First-principles data

crystal & case & method & average distance from the phosphorus atom in the uppermost atomic layer to the host atoms bonded to it [Å] & mean length of the P atom's bonds to the host (in the second atomic layer (a fourfold site next to two anions)) [Å] & mean length of the P atom's bonds to the host (in the second atomic layer (a threefold site next to one anion)) [Å] & mean length of the P atom's bonds to the host in the fourth atomic layer [Å] & mean P-host bond distance (P in the 6th atomic layer) [Å] & mean length of the P atom's bonds to the host (in the eighth atomic layer) [Å] \\
\hline
clean GaAs(001)-c(4×4)β, strained by +3.0% in its plane & neutral P atom on As's site, 1.35 nm² surface cell & r²SCAN+rVV10 & 2.41 & 2.44 & 2.37 & 2.37 & 2.40 & 2.40 \\